Calculated properties

- amorphous In-Ga-Zn-O (In:Ga:Zn = 2:1:3), O atom (bonded to 1 In and 3 Zn; 3.25 Å from the defect) at an O vacancy holding two H (charge +2; as one H on metal and a hydroxyl; the missing O was bonded to 1 In and 2 Zn; nearest metals Zn at 1.9 Å, In at 2.2 Å, Zn at 2.4 Å, In at 3.1 Å and Zn at 3.6 Å): r2SCAN meta-GGA (remark: not checked against measurements; a learned potential made the glass; without the cell's charged background, about 0.2 eV higher per unit of positive charge; with the core hole its sign may differ) O 1s binding energy shift in the initial-state approximation, relative to the O mean in the pristine film -0.60 eV, initial-state oxygen 1s core-electron binding energy minus that of the same atom without the defect 0.17 eV
- Mo(110) surface with a 1/2 ML (2×1) oxygen overlayer in threefold sites, Hf atom (bonded to 4 F, and to 2 O of the surface) of intact adsorbed HfF4, θ = 0.89 nm⁻²: r²SCAN ΔSCF on r²SCAN+rVV10 geometries (remark: not checked against measurements; less sure for a transition metal in a compound) ΔE$_{B}$(Hf 4f7/2) relative to Hf bound to 4 F in HfF$_{4}$(g), with the adsorbate-free work function φ added to the Fermi-referenced E$_{B}$ -3.01 eV, Hf 4f7/2 binding-energy shift excluding final-state relaxation, with the pre-adsorption surface work function added (reference: Hf bonded to 4 F in gas-phase HfF$_{4}$) -0.29 eV, screening contribution to the Hf 4f7/2 binding energy shift with respect to Hf bound to 4 F in gaseous HfF$_{4}$, with the work function of the adsorbate-free surface added -2.72 eV
- α-cristobalite SiO$_{2}$(101) slab terminated by 2.4 Me3SiO and 2.4 OH groups per nm² of surface, surface O atom (bonded to H and Si, and to Zr of the adsorbate; 3.4 Å below the adsorbate-free surface's top heavy atom) beside intact adsorbed ZrCl4, θ = 0.61 nm⁻²: r²SCAN on r²SCAN+rVV10 geometries (remark: one of several forms of this termination) atoms-in-molecules (AIM) charge on O in the ground state -1.47 e, Bader atomic charge q(O) in the core-hole final state, hole charge counted -0.92 e
- amorphous In-Ga-Zn-O (In:Ga:Zn = 10:1:1), Zn atom (bonded to 4 O at 1.92 to 2.06 Å), defect-free quenched configuration #4: r2SCAN meta-GGA (remark: such values missed their lab check; a learned potential made the glass) ⁶⁷Zn quadrupole coupling C_Q (eQV_zz/h) 17.2 MHz, quadrupolar asymmetry parameter η$_{Q}$ 0.56
- Si(Zr) substitutional point defect at the 180° domain wall with (100) wall plane in FE orthorhombic Pca2_1 ZrO$_{2}$, unflipped tetragonal distortion, zero polar-layer shift across the wall, q = 0, defect at x = 0, y = 0, z = 0 of the nonpolar parent cell, areal density 1/(51 Å²) on the wall: PBEsol on r²SCAN+rVV10 geometries (remark: not checked against measurements; the defect partly reverses its neighbours; the two domains differ here, though by symmetry they shouldn't; the wall slides freely from some places; the fixed cell favours places midway through a step) binding energy of the defect to the domain wall, positive for attraction 0.376 eV
- the gas-phase dissociation YCl3 → YCl2 + Cl: ωB97M-V//ωB97X-D3(BJ) (remark: not checked against measurements) bond dissociation energy at 0 K 5.35 eV
- zinc-blende silicon carbide, Hf$_\text{C}$ center, q = +2, Hf relaxed off-site to a vacancy–interstitial-like geometry, no electron–phonon scattering, defect density 1e20 cm⁻³: PBEsol (partly with r²SCAN force constants) + T-matrix and Boltzmann transport (remark: the same calculation in r2SCAN missed its lab check on dopants that give free carriers; from a small supercell, whose images affect the defect strongly) average mass-only phonon-defect scattering rate at 2 THz 4.4 ns⁻¹, average mass-only phonon-defect scattering rate at 3 THz 63 ns⁻¹, average mass-only phonon-defect scattering rate at 4 THz 750 ns⁻¹, average mass-only phonon-defect scattering rate at 6 THz 120 ns⁻¹, average mass-only phonon-defect scattering rate at 8 THz 66 ns⁻¹, average mass-only phonon-defect scattering rate at 12 THz 94 ns⁻¹
- zirconium diboride (No. 191), diffusion of interstitial nickel: RPBE on r²SCAN geometries (remark: not checked against measurements) activation energy for migration within the (001) plane 1.79 eV, 3D migration barrier 1.99 eV, true interstitial energy above the ground-state configuration on a host lattice site 1.42 eV, migration barrier for purely interstitial diffusion, without occupying a host lattice site 0.37 eV
- an isolated pair of neutral Ag and In atoms, lowest electronic state found, head-on collision, by centre-of-mass energy: scalar-relativistic PBE0 (remark: not checked against measurements) distance of closest approach at 1 eV 2.047 angstrom, distance of closest approach at 3 eV 1.933 angstrom, distance of closest approach at 10 eV 1.731 angstrom, distance of closest approach at 30 eV 1.501 angstrom, distance of closest approach at 100 eV 1.227 angstrom, distance of closest approach at 300 eV 0.967 angstrom
- the reaction Al(CH3CH(CH2)CH3)2(EtCp)* → Al(CH3CH(CH2)CH3)(EtCp)* + CH3CH(CH2)CH3* on Al/Ni-terminated NiAl(110): harmonic transition-state theory on optB88-vdW//rev-vdW-DF2 (remark: the same calculation in rev-vdW-DF2 missed its lab check on barriers) log10 of the forward rate coefficient in s⁻¹ at 200 °C 10.5, log10 of the forward rate coefficient in s⁻¹ at 300 °C 10.8, log10 of the forward rate coefficient in s⁻¹ at 400 °C 11.1, base-10 logarithm of the per-site reverse rate constant in s⁻¹ at 300 °C and unit coverages 8.4, base-10 logarithm of the reactive sticking coefficient at 300 °C 0.0
- trimolybdenum silicide (No. 223), freestanding [100]-oriented nanowire, 0.48 nm in diameter,, longitudinal transport at 300 K, one 6-atom Mo$_{4}$Si$_{2}$ unit per period: RPBE on rescaled r²SCAN geometries (remark: not checked against measurements) Sharvin conductance at a Fermi-level offset of -0.2 eV 3.51 G₀, Sharvin conductance at a Fermi-level offset of -0.1 eV 0.595 G₀, Sharvin conductance at a Fermi-level offset of +0.1 eV 0.587 G₀, Sharvin conductance at a Fermi-level offset of +0.2 eV 2.36 G₀
- aluminum arsenide (No. 216), perfect dislocation of pure screw character, Burgers vector 1/2⟨110⟩, line along ⟨110⟩, core structure: glide set, reconstructed with a double period, dipole array with cores 20 Å apart: r2SCAN meta-GGA (remark: this method missed its lab check) E$_{core}$ − E$_{core}$(lowest structure in r2SCAN) 0.029 eV/Å
- CH$_{3}$* on W(110), slab area 1.14 × 10⁻¹⁴ cm² per cell: RPBE//rev-vdW-DF2 average E$_{ads}$ at 12.3 adsorbates/nm², negative for exothermic adsorption -0.98 eV
- Si$_{28}$B$_{24}$N$_{54}$C$_{8}$H$_{10}$ model of amorphous SiBCN with 8 at.% hydrogen, reaction Si-N + NH3 → Si-NH2 + H-N of one molecule with one Si-N bond, lowest among the bonds of this kind examined: r²SCAN+rVV10 (remark: barely checked against measurements; the glass is a bond-switching model; this glass's gap and easiest reactions may be those of defects; probably about 0.2 eV too low, to judge by coupled cluster on molecules) E(TS) − E(free molecule) − E(empty glass) -0.75 eV
- a shorted capacitor of wurtzite AlN (0001) between VN(110) electrodes, 8 cation planes thick, rock-salt VN strained to fit the film, abrupt single-domain model: r²SCAN+rVV10 (remark: not checked against measurements) bulk ⟨Δz⟩ (mean out-of-plane polar cation–anion offset) 0.59 angstrom
- B/P co-doped amorphous silica (3 B and 2 P per 14 Si, Si$_{28}$B$_{6}$P$_{4}$O$_{75}$ supercell), reaction Si-O + NH3 → Si-NH2 + H-O of one molecule with one Si-O bond, site selected as typical, Si–O distance 1.64 Å, first shell of 4 O for the attacked Si and 2 Si for the leaving O, Si–O–Si = 128°: rev-vdW-DF2 on r²SCAN+rVV10 geometries (remark: barely checked against measurements; the glass is a bond-switching model; other bonds change too; probably about 0.2 eV too low, to judge by coupled cluster on molecules; includes the molecule's move from another atom, where it may react more easily) activation energy E$_{a}$ from the lowest-energy pre-reaction state at the bond 2.57 eV
- germanium (100) surface, 2×1 dimer reconstruction, with one hydrogen atom on each dimer atom, reaction Ge-H* + Ge2H6 → Ge-GeH2(GeH3)* + H2, 1.28 nm² of surface per supercell: r²SCAN+rVV10 (remark: not checked against measurements) ΔE$_{rxn}$ (separated reactants → adsorbed products) -0.63 eV, ΔE$_{r}$ for non-interacting reactants going to non-interacting products -0.61 eV, ΔE$_{des}$ (gaseous product) 0.02 eV
- Te-doped InP (F-43m, 6.1×10²⁰ cm⁻³, 3.12% of P sites substituted), periodically repeated neutral impurity, at the pure host's r2SCAN+rVV10 lattice constants, SOC not included: r2SCAN meta-GGA (remark: not checked against measurements) dopant scattering strength for electrons 0.90 eV from the band edge at scattering vector 0.93 Å⁻¹, as rms matrix element times cell volume 53 eV Å³
- AlOF in amorphous form, ligand transfer F* + AlCl(CH3)2 → CH3* + AlFCl(CH3), which hands CH3 to a top Al atom (originally bonded to 4 F and 2 O), periodic surface cell, 1.39 nm² in area: HSE06-D3(BJ)//r²SCAN+rVV10 (remark: r2SCAN+rVV10 missed its lab check on barriers; a higher saddle may lie on the way; a lower path may exist; one site of one small amorphous model; the barrier may be largely the molecule's release from another site; the starting site has a lower form) transition-state energy vs. reactants at infinite separation 0.25 eV, backward barrier from the adsorbed product state 2.22 eV, overall barrier height with desorption, max(E$_{j}$ − E$_{i}$) for state j after state i 2.23 eV
- low-density amorphous structure of InGaZnO$_{4}$ at 5.24 grams per cubic centimetre, O atom (bonded to 1 In, 1 Ga and 1 Zn; 2.31 Å from the defect) at an O vacancy (charge +2; the missing O was bonded to 2 Ga and 2 Zn; nearest metals Zn at 1.8 Å, Zn at 2.5 Å, Ga at 2.5 Å, Ga at 2.6 Å and Zn at 3.5 Å): LAK on r²SCAN geometries (remark: such values missed their lab check; a learned potential made the glass; includes a lasting rearrangement of the glass) nuclear quadrupole coupling constant C_Q of ¹⁷O 5.70 MHz
- indium phosphide (No. 216), (110) antiphase boundary, after lateral sliding from ideal registry, at +3% strain along the plane normal, accounting for work done against the constant tensile load: r2SCAN meta-GGA normal displacement across the fault (positive for expansion) 0.02 angstrom
- reaction Ru(CH3C(O)CC(CH3)O)(acac)* → Ru(acac)* + CH3C(O)CC(CH3)O* on Al-terminated RuAl(100), acac: acetylacetonate: rev-vdW-DF2 (remark: this method puts whole depositions too far uphill) reaction energy at infinite separation of the adsorbed species 0.51 eV
- fluorinated anatase TiO$_{2}$(101) at an F density of 10.3 per nm², reaction TiCl* + F* + HCl(g) → TiCl2* + HF(g) at a top Ti atom (originally bonded to 4 O and 2 F), periodic surface cell, 1.16 nm² in area: r²SCAN+rVV10 (remark: not checked against measurements; a state may be metastable) energy change on ligand uptake 0.38 eV
- single Co atom on suspended single-layer GaSe with one V_Se in the top face: r²SCAN+rVV10 (remark: not checked against measurements; leaving the opening costs more) E$_{b}$ for penetration through the sheet, from the most stable site 2.76 eV
- gas-phase reaction Zr(iPr)Cl3 → ZrHCl3 + propene: transition-state theory on CCSD(T)//PBE0-D3(BJ) (remark: not checked against measurements; the saddle lies below the separated products) log10[k∞(200 °C)/s⁻¹] -0.6, log10[k∞(300 °C)/s⁻¹] 1.8, log10[k∞(400 °C)/s⁻¹] 3.5
- tungsten mononitride (No. 221), Li$_\text{W}$ center, element-rich limits at μ$_{i}$ = μ$_{i}$(pure element) or where a vacancy formation energy reaches zero, other compounds neglected: RPBE on r²SCAN geometries (remark: not checked against measurements) E$_{sol}$(Li), W-rich, μ_Li = E$_{bulk}$(Li) 1.39 eV, E$_{sol}$(Li), N-rich, μ_Li = E$_{bulk}$(Li) 0.91 eV
- gas-phase reaction TeCl(NHtBu) → TeCl + NHtBu: CCSD(T)//PBE0-D3(BJ) (remark: not checked against measurements; spin-orbit coupling is treated only roughly) bond dissociation energy at 298 K (as an enthalpy) 224.1 kJ mol⁻¹
- wurtzite ZnO doped with 8.33% Ca on the cation sites, (0001)-oriented film at 0% biaxial strain, single Zn$_{44}$Ca$_{4}$O$_{48}$ special quasirandom structure: r²SCAN+rVV10 average AIM (Bader) charge of Zn 1.28 e, average AIM (Bader) charge of Ca 1.54 e, average AIM (Bader) charge of O -1.30 e
- baddeleyite (zirconium dioxide), W$_\text{Zr}$ center, spin state with total moment 0 μB for defect charge +2 and 1 μB for defect charge +1: DD-r²SCAN (remark: the host also self-traps holes; such values missed their lab check) vertical emission energy for radiative hole capture at charge state +1 2.31 eV, vertical photoionization energy for hole emission from charge state +2 4.19 eV
- Si-terminated IrSi(011) bearing a CH$_{3}$ adlayer (axes b < a < c), slab area 1.57 × 10⁻¹⁴ cm² per cell: RPBE//rev-vdW-DF2 (remark: not checked against measurements; a forced packing, past saturation) average E$_{ads}$ at 11.4 adsorbates/nm², negative for exothermic adsorption -1.12 eV, average E$_{ads}$ at 12.1 adsorbates/nm², negative for exothermic adsorption -0.96 eV
- gas-phase reaction MnCp(CO)2(N2) → MnCp(CO)(N2) + CO: a collision-limit estimate on CCSD(T)//PBE0-D3(BJ) (remark: not checked against measurements) log10 of an upper bound on the high-pressure rate constant in s⁻¹ at 200 °C -2.6, log10 of an upper bound on the high-pressure rate constant in s⁻¹ at 300 °C 1.1, log10 of an upper bound on the high-pressure rate constant in s⁻¹ at 400 °C 3.8
- Cl-passivated Si(001)-2×1, band of the Si-Cl stretch of Cl bonded to Si (one mode per cell) at the reacting site before the step H(g) + Cl* → HCl(g) (at a surface Si atom), computational cell 2.4 nm² in area: DFT (PBEsol) mean bond distance of the stretching bonds 2.062 angstrom